Simulation summary

Crystal  Case  Functional  Remark  Arrhenius activation energy of the reaction from the adsorbed state (250 °C) [eV]  Log10 of the rate constant of the reaction from the adsorbed state in s⁻¹ (250 °C)  Log10 of the reaction probability per collision (250 °C)
clean Ru(0001)  reaction Hf(NMe2)4 → C8H23HfN4* + H* (by C-H scission; Hf(NMe2)4 = tetrakis(dimethylamido)hafnium) at a full inhibitor layer of ethanethiol (bound by EtSH → C2H5S* + ½ H2; 6.3 per nm²), surface cell area 1.57 nm², p = 10 Pa  transition-state theory on rev-vdW-DF2//r2SCAN+rVV10  not checked against measurements; with estimated vibrations  2.65  -16.9  -32.3